Computed values

triclinic SeAtBr (P1)
functional: r²SCAN+rVV10
average atomic basin volume of selenium from Bader analysis: 28.9 Å^3
average atomic basin volume of astatine from Bader analysis: 46.2 Å^3
average atomic basin volume of bromine from Bader analysis: 39.5 Å^3

orthorhombic Sn2CoSc3 (Pnma)
functional: r²SCAN
average atomic basin volume of scandium from Bader analysis: 13.0 Å^3
average atomic basin volume of cobalt from Bader analysis: 19.6 Å^3
average atomic basin volume of tin from Bader analysis: 34.1 Å^3

Ba3Pd4Ge2 (C2/m)
functional: r²SCAN
average atomic basin volume of barium from Bader analysis: 27.7 Å^3
average atomic basin volume of palladium from Bader analysis: 23.6 Å^3
average atomic basin volume of germanium from Bader analysis: 24.1 Å^3

VPd6Te (P4/mmm)
functional: r²SCAN
average atomic basin volume of vanadium from Bader analysis: 10.2 Å^3
average atomic basin volume of palladium from Bader analysis: 16.0 Å^3
average atomic basin volume of tellurium from Bader analysis: 19.4 Å^3